First-principles data

o-hafnium oxide (Pca21, no. 29), zirconium substitutional on hafnium (Zr_Hf), net spin 0 μB at charge 0 and 1 μB at charge -1 / r2SCAN / offset ΔQ of the potential energy curve minima for charge states 0 and -1: 1.98 amu^½ Å / largest single-atom relaxation between charge states 0 and -1: 0.18 Å
inward carbon diffusion at ScSi(010) (Sc-terminated), axes c < a < b, 1.7 C atoms/nm², from its most stable site up to 2.15 Å deep to that 2.15 to 4.3 Å deep / r2SCAN+rVV10 + harmonic transition-state theory on rescaled rev-vdW-DF2 geometries and vibrations (remark: not checked against measurements; a host atom moved far off its site) / lg(k/s⁻¹) at 200 °C: -5.3 / lg(k/s⁻¹) at 300 °C: -2.2 / lg(k/s⁻¹) at 400 °C: 0.0
(110)-oriented CuI surface, reaction Cu* + I* + 2 PMe3(g) → Cu vacancy + CuI(PMe3)2(g) at a top Cu atom (originally bonded to 3 I), 1.52 nm² cell / r2SCAN+rVV10 (remark: not checked against measurements; includes a rearrangement of the surface; the vacancy's form may be peculiar to r2SCAN+rVV10) / net reaction energy per atom removed: 0.15 eV
amorphous Ga-Zn-O with Ga:Zn = 1:5, Ga atom (with a share of the trapped electrons; neighbours O at 1.85, 1.93 and 1.96 Å; nearest metal Ga at 2.58 Å; 1.58 Å from the defect) at an O vacancy holding one H (charge -1; as H on metal; the missing O was bonded to 2 Ga and 1 Zn; nearest metals Ga at 1.4 Å, Ga at 1.6 Å, Zn at 1.7 Å, Zn at 3.2 Å and Zn at 3.3 Å) / r2SCAN (remark: such values missed their lab check; a learned potential made the glass; it may ionize in a larger cell; metals trap two of the electrons, and in HSE06 such forms are almost never as stable as charge +1) / ⁷¹Ga C_Q: -28.2 MHz / quadrupole asymmetry parameter η: 0.34
the reactant complex of the gas-phase abstraction Rh(EtCp)(cod) + CH3 → Rh(cyclo[C(CH2CH2)CHCHCHCH])(cod) + CH4, doublet; cod: 1,5-cyclooctadiene / r2SCAN-D4//ωB97X-D3(BJ) (remark: not checked against measurements) / enthalpy relative to the separated reactants at 298 K: -2.6 kJ/mol
zinc-blende CdTe (F-43m), Cl on Te's site next to P on Te's site, charge 0, Cs symmetry, local vibrational mode: the 2nd highest of 4 / RPBE at r2SCAN's lattice / ω_harm (64-site cell, 1 k-point): 308 1/cm
α-Al2O3 (R-3c), C on Al's site next to F on O's site, charge +1, spin 1/2, about C1 symmetry, nucleus: O with 1 C at 1.39 Å and 3 Al at 1.97 to 2.16 Å, 1.39 Å from the atom with the most spin / HSE06 / p-projected spin magnetization within the atom's PAW sphere: 0.042 electrons
dissociative step Si2H6* → 2 SiH3* on the Si-terminated TaSi2(10-12) slab precovered to 9.2 Cl nm⁻², 1.53 nm² cell / RPBE//rev-vdW-DF2 (remark: the surface itself rearranges; the layer rearranges into a higher form than its reference, and a lower one may exist; the layer has a lower arrangement that the search missed; counts from the reactant's rearranged layer; the top may be too high, as its layer is in a higher form than the reactant's; may include a further rebuilding of the surface; the layer is metastable; only an estimate, as no saddle converged) / activation energy of the reverse reaction from the separately adsorbed products: 0.62 eV
amorphous In-Ga-Zn oxide (In:Ga:Zn = 4:1:1), O atom (bonded to 2 In and 2 Ga; 2.93 Å from the defect) at an O vacancy with one H 2.6 Å away (charge -1; as H on metal; the missing O was bonded to 3 In and 1 Zn; the metals nearest to the vacant site are Ga at 1.7 Å, In at 1.7 Å, In at 2.5 Å, In at 2.9 Å and Zn at 3.2 Å) / LAK on r2SCAN geometries (remark: such values missed their lab check; a learned potential made the glass; metals trap two of the electrons, and in HSE06 such forms are almost never as stable as charge +1) / oxygen-17 quadrupolar coupling C_Q: 3.36 MHz
amorphous In-Ga-O with In:Ga = 3:1, O atom (bonded to 3 In; 3.68 Å from the defect) at interstitial H (charge +1; as a hydroxyl; nearest metals Ga at 2.4 Å, In at 2.6 Å, In at 2.7 Å, In at 2.9 Å and In at 3.1 Å) / HSE06 on r2SCAN geometries (remark: such values missed their lab check; a learned potential made the glass; the sign means little, as η is near 1) / oxygen-17 quadrupolar coupling C_Q: 1.88 MHz
2H-WSe2 (space group P63/mmc) doped with 2.0×10²¹ cm⁻³ chlorine occupying 6.25% of the selenium sites, bulk layered crystal, periodic array of neutral dopants, at the undoped r2SCAN+rVV10 lattice, no spin-orbit coupling / LAK on r2SCAN+rVV10 geometries (remark: the same calculation in HSE06 missed its lab check; the sampled k-points may miss some valleys) / optical effective mass of the undoped host with the same number of electrons added in a jellium background: 0.628 m0 / Drude plasma frequency of the pristine host with the same electron concentration and a uniform compensating background: 2.10 eV
wurtzite GaN (P63mc), Sc on Ga's site next to a vacancy of Ga, charge -2, spin 1/2, about C1 symmetry, nucleus: Sc with 4 N at 1.94 to 2.17 Å, part of the defect, 4.59 Å from the atom with the most spin / HSE06 (remark: transition-metal guests' couplings missed their lab check) / smallest-magnitude principal value of the ⁴⁵Sc hyperfine tensor: 0.14 MHz / scandium-45 principal hyperfine parameter of second-largest magnitude: -0.26 MHz / eigenvalue of the hyperfine matrix A(⁴⁵Sc) with the largest absolute value: -0.88 MHz / core-polarization contribution to the ⁴⁵Sc isotropic hyperfine coupling constant: -0.06 MHz
Nb-for-N substitution in a suspended h-BN monolayer / HSE06 (remark: the same atoms are lower as another defect; such values missed their lab check) / trap level E_t − E_v (+/0): 1.76 eV / (+1/0) transition level referenced to vacuum: -4.81 eV / trap level E_t − E_v (0/-): 4.32 eV / (0/-1) transition level referenced to vacuum: -2.25 eV
chlorine loss from adsorbed SiH3Cl (SiH3Cl* → SiH3* + Cl*) on the Si-terminated C54-TiSi2(111) slab carrying 1.7 preadsorbed C6H6/nm², 1.82 nm² cell / harmonic transition-state theory on optB88-vdW//rev-vdW-DF2 (remark: the same calculation in rev-vdW-DF2 missed its lab check on clean surfaces' barriers; a pose with a barely broken bond is lower; an adsorbed state may be short-lived; only an estimate, as no saddle converged) / log10 k_f(200 °C) in s⁻¹: 10.3 / log10 k_f(300 °C) in s⁻¹: 10.6 / log10 k_f(400 °C) in s⁻¹: 10.9
4H-silicon carbide, scandium substitutional on silicon paired with interstitial carbon (Sc_Si–C_i), on the quasi-cubic site of Si, net spin 1 μB at charge 0 and 0 μB at charge -1, in a metastable form at charge -1 / DD-r2SCAN / trap level E_t − E_v (0/-): 2.21 eV / trap depth E_c − E_t (0/-): 1.29 eV
reaction NiCp(NO)* → Ni(cyclo[CCHCHCHCH])(NO)* + H* on Al-terminated Ni2Al3(10-11) / RPBE//rev-vdW-DF2 (remark: this method puts whole depositions too far uphill) / ΔE_r (each adsorbed species calculated separately): 0.07 eV
RuSi (Pm-3m), Cr on Si's site / r2SCAN (remark: not checked against measurements) / solution energy of Cr relative to bulk Cr and bulk Si: 0.56 eV
transition state 2 for aqueous-phase rupture of the Si–N bond by H₂O with H3PO4 assistance in a SiF3-NHSi(NH2)3 cluster representing silicon nitride, 3 further explicit waters, etchant at 1 mol/L, associative path; at this point: H transfer / B3LYP-D4/C-PCM / Si–N_LG distance (LG: leaving group): 1.728 Å / modulus of the imaginary frequency ω_i: 479 1/cm
1 ML H(fcc)/Ru(0001), F atom (in C4HF6; bonded to C; F-C 1.31 Å; one of 2 alike) of reacted hexafluorobutadiene (turned into C4HF6 (with H from the slab, on Ru)), coverage 0.99 per nm² / PBEsol ΔSCF on r2SCAN+rVV10 geometries (remark: not checked against measurements; other products may be lower) / ΔE_B(F 1s) + Φ(adsorbate-free surface), relative to gaseous C4F6 F bonded to C at 1.31 Å: -2.13 eV
diamond cubic Si (Fd-3m), Sn on Si's site next to Zn on Si's site, in its lowest form at each charge / HSE06 / ΔE_form at ε_vol = -1.5% (hydrostatic), q = -1, E_F at VBM: 122 meV / ΔE_form at ε_vol = +1.5% (hydrostatic), q = -1, E_F at VBM: -122 meV / change in defect formation energy at -2% biaxial strain in the (001) plane, most favorable orientation, charge state -1, Fermi level at the VBM: 54 meV / change in defect formation energy at +2% biaxial strain in the (001) plane, most favorable orientation, charge state -1, Fermi level at the VBM: -415 meV / strain-induced shift in formation energy for the lowest-energy defect orientation, uniaxial stress along [110], -1% strain, q = -1, E_F = E_VBM: -69 meV / strain-induced shift in formation energy for the lowest-energy defect orientation, uniaxial stress along [110], +1% strain, q = -1, E_F = E_VBM: -119 meV
low quartz (silica), aluminum substitutional on silicon paired with a sulfur substitutional on oxygen (Al_Si–S_O), in its lowest form at each charge / HSE06 (remark: not checked against measurements) / Ω_rel for q = +1 with E_F at the valence-band maximum: -3.1 Å3 / relaxation volume in charge state +1 with the Fermi level at the conduction band minimum: 13.8 Å3 / linear strain dependence of the formation energy under in-plane biaxial tension on (001), defect charge +1, Fermi level pinned at the valence band edge: 52 meV/% / rate of change of the formation energy with uniaxial-stress tensile strain along [100], q = +1, Fermi energy at the valence band edge, lowest value over orientations: -69 meV/% / maximum strain derivative of the defect formation energy over orientations, uniaxial tension along [100], charge state +1, Fermi level at the VBM: 90 meV/%
fragmentation of adsorbed SiIOH into OH and SiI adspecies on Si-terminated t-MoSi2(112) / harmonic transition-state theory on r2SCAN+rVV10//rev-vdW-DF2 (remark: the same calculation in rev-vdW-DF2 missed its lab check on barriers) / log10 k_f(200 °C) in s⁻¹: 7.6 / log10 k_f(300 °C) in s⁻¹: 8.5 / log10 k_f(400 °C) in s⁻¹: 9.0
reaction of adsorbed Al(CH3)3Br with adsorbed ZrBr3 to adsorbed Al(CH3)2Br and adsorbed Zr(CH3)Br3 on Al-terminated D0₂₃-ZrAl3(110) / rev-vdW-DF2 (remark: the saddle is only one stage's, and another may be higher; DFT didn't follow the whole path) / TS Al···C distance (bond cleavage): 3.32 Å / C–Zr distance in the transition state, forming bond: 2.58 Å / ν‡ (magnitude of the imaginary frequency, fixed slab): 49 1/cm / total net Bader charge of the adsorbed species in the TS geometry: -1.29 e / zero-point energy correction to the forward activation energy: 0.02 eV
H interstitial near the Ge(001) interface with HfO2, 3.8 Å into the amorphous HfO2 from interface 1, the upper (001) face of Ge against HfO2, bonded to 1 O at charge +1, bonded to 3 Hf at charge -1 / HISS (remark: one site in one model; a metastable level in HSE06; includes a wider rearrangement of the stack; its rebonding leaves an atom further out short of a bond; the same calculation in HSE06 missed its lab check) / (0/-1) charge transition level above the Ge VBM: 0.29 eV
polar orthorhombic (Pca21) HfO2 with Pr on 18.8% of the cation sites and compensating vacancies on 4.69% of the O sites, stress-free, one quasi-random Hf26Pr6O61 cell / r2SCAN+rVV10 (remark: not checked against measurements; the polar phase is strongly distorted) / mean optical dielectric constant: 4.61
the aqueous equilibrium [TaO(C2H4NO2)(OH)3]⁻ + H2O ⇌ [TaO(C2H4NO2)(OH)4]²⁻ + H⁺, ligand, in any protonation state: glycinate / DLPNO-CCSD(T)/CBS//B3LYP-D4 plus ωB97M-V/SMD solvation with no outer waters and a literature proton hydration energy (remark: the same calculation in ωB97M-V/SMD missed its lab check; the method's mean absolute error on like measurements is 4.4 log units) / pKa (25 °C): 18.2
MgZn7Se8 (F-43m), Bi on Se's site, an ordered alloy, on the 16e site with 4 Zn neighbours at a mean 2.47 Å / DD-RSH-CAM / Bi–Zn nearest-neighbour bond length for charge +3: 2.80 Å / off-center displacement of Bi (charge state +3): 1.12 Å / Bi–Zn nearest-neighbour bond length for charge +2: 2.98 Å / off-center displacement of Bi (charge state +2): 0.02 Å / Bi–Zn nearest-neighbour bond length for charge +1: 2.67 Å / off-center displacement of Bi (charge state +1): 0.08 Å
single Ag adatom on uncoated RuO2(110), unreacted with the surface / r2SCAN+rVV10 (remark: this method missed its lab check; the slab's magnetism may be an artefact) / E_b = E_slab + E_atom − E_slab+atom: 1.71 eV
rutile (titanium dioxide), scandium substitutional on titanium (Sc_Ti) / HSE06 / off-center displacement of Sc (charge state +1): 0.13 Å
As on Ga's site in free-standing monolayer GaS / r2SCAN+rVV10+SOC (remark: such values missed their lab check) / trap level E_t − E_v (2+/+): -0.07 eV / trap depth E_c − E_t (2+/+): 2.87 eV / (+2/+1) transition level referenced to vacuum: -6.56 eV / trap level E_t − E_v (+/0): 0.57 eV / trap depth E_c − E_t (+/0): 2.23 eV / (+1/0) transition level referenced to vacuum: -5.92 eV
reaction Ti(cyclo[CCHCHCHCH])(CH3)2(Cp)* → Ti(CH3)2(Cp)* + cyclo[CCHCHCHCH]* on Si/Ti-terminated Ti5Si3(0001) / harmonic transition-state theory on r2SCAN+rVV10//rev-vdW-DF2 (remark: the same calculation in rev-vdW-DF2 missed its lab check on barriers; run without spin, with rev-vdW-DF2's change with spin added; the program warned about an electronic state) / base-10 logarithm of the per-site reverse rate constant in s⁻¹ at 300 °C and unit coverages: -16.3
cleavage of the Si–O bond by aqueous HF2⁻ in the Si(OH)3-OSi(OSiH3)3 cluster model of SiO2, 3 further explicit waters, etchant at 1 mol/L, an alternative to the lowest path found, associative path / ωB97M-V/C-PCM//B3LYP-D4 (remark: this method missed its lab check) / Δ‡G at 25 °C (greatest increase from the reactants or any preceding local minimum): 60.2 kJ/mol